Simulation summary

When ZrVS4 (P-6m2) (-1% biaxial strain in the (0001) plane) is calculated with GGA-PBE, the N(E) within ~0.2 eV of E_F is 0.310 states/eV per atom, the degree of spin polarisation around E_F is -50.46 % and the highest spin magnetic moment among all atomic sites is 0.796 μ_B.
We ran rev-vdW-DF2 on hexagonal NbReS4 (P-6m2) and found that its N(E) within ~0.2 eV of E_F is 0.764 states/eV per atom.